Simulation summary

Within optB88-vdW on rev-vdW-DF2 geometries, an ordered monolayer of the phosphonic acid C12H27O3P (R-PO(OH)2 → RPO3H* + ½ H2, R = dodecyl) on clean iridium (111) surface (surface density 3.93 molecules per nm², 1 in each cell) (remark: not checked against measurements; a thicker slab probably binds a little more strongly) is found to have a grafting energy per molecule from the vapour onto the ungrafted surface (favourable when negative) of -2.74 eV.

Mo_Ti substitutional defect in amorphous TiN (arithmetic mean over sites) was studied in r2SCAN (remark: not checked against measurements; a learned potential made the glass; sites were chosen for an easy hop of the host's atom), where its attractive interaction energy with a neighbouring Ti vacancy (negative if repulsive) equals -0.06 eV.

Within HSE06 on r2SCAN geometries, a Ga atom (with a share of the trapped electrons; neighbours O at 1.88, 1.93 and 1.97 Å; nearest metal Ga at 3.12 Å; 1.76 Å from the defect) at an O vacancy (charge 0; the missing O was bonded to 1 In and 3 Ga; nearest metals Ga at 1.8 Å, Ga at 2.3 Å, Ga at 2.3 Å, In at 2.4 Å and Ga at 3.6 Å) in amorphous InGaZnO4 (a-InGaZnO4) (remark: such values missed their lab check; a learned potential made the glass; it may ionize in a larger cell) is found to have a ⁷¹Ga C_Q of 11.4 MHz and a η (EFG) of 0.51.

The reaction O-H* + GaMe3 → O-GaMe2* + CH4 (first ligand exchange) on OH-functionalized amorphous SiO2 (4.1 groups/nm²) (in-plane supercell area of 1.45 nm²) was studied in transition-state theory on HSE06-D3(BJ)//r2SCAN+rVV10 with a CCSD(T) cluster correction (remark: r2SCAN+rVV10 missed its lab check on barriers; one patch of a glass that a learned potential made), where its log10 of the pseudo-first-order rate constant (s⁻¹) for reaction of a free site with the gas at 1 Torr and 100 °C equals 4.2, its log10 of the pseudo-first-order rate constant (s⁻¹) for reaction of a free site with the gas at 1 Torr and 200 °C equals 3.4, its log10 of the pseudo-first-order rate constant (s⁻¹) for reaction of a free site with the gas at 1 Torr and 300 °C equals 2.8, its log10 of the pseudo-first-order rate constant (s⁻¹) for reaction of a free site with the gas at 1 Torr and 400 °C equals 2.5, its log10 k for the surface reaction of the adsorbed reactant (k in s⁻¹, 100 °C) equals 7.1 and its log10 k for the surface reaction of the adsorbed reactant (k in s⁻¹, 200 °C) equals 8.3.

calcium-doped tetragonal Hf0.5Zr0.5O2 (space group P42/nmc) with Ca on 3.12% of its cation sites and compensating vacancies on 1.56% of its O sites (epitaxially strained to the (111) plane of the polar phase at -2% biaxial strain, in its own lowest-energy orientation, single Zr16Hf15CaO63 SQS) was studied in LDA (remark: not checked against measurements; the tetragonal cell is distorted, and is tetragonal only on average), where its pseudocubic short-axis length equals 5.039 Å, its second-longest pseudocubic lattice parameter equals 5.053 Å and its longest cell edge in the pseudocubic setting equals 5.068 Å.

O2 incorporated substitutionally on the selenium sublattice of a free-standing InSe monolayer was studied in r2SCAN+rVV10 + SOC (remark: one charge is never the lowest in HSE06 (negative U); such values missed their lab check), where its acceptor level (0/−) above E_v equals 2.38 eV, its acceptor level (0/−) below E_c equals -0.33 eV, its ε(0/-1) − E_vac equals -3.86 eV, its double acceptor level (−/2−) above E_v equals 2.12 eV, its double acceptor level (−/2−) below E_c equals -0.07 eV and its ε(-1/-2) − E_vac equals -4.12 eV.

Within a mean-field microkinetic model on RPBE//rev-vdW-DF2 (worse than guessing on published processes), the Mo(C6H6)2/H2O2 thermal ALD process for Mo on Mo(110) (doses: 10 Pa for 2 s then 100 Pa for 10 s, with 5 s purges) (remark: this model missed its lab check; the model has no sink for the precursor's carbon, so any that stays limits growth; saturation is unsure, as dense layers rebuild the surface; no growth of Mo, with solid Mo4O11 favoured; that may be false, as this functional puts deposition too far uphill) is found to have a net Mo growth per cycle at 100 °C of 0.00 atoms/nm².

a pseudomorphic Ir overlayer on Pd(111) was studied in r2SCAN+rVV10, where its biaxial coherency strain relative to the film's own unstrained face-centered cubic (111) plane (positive in tension) equals 1.5 %.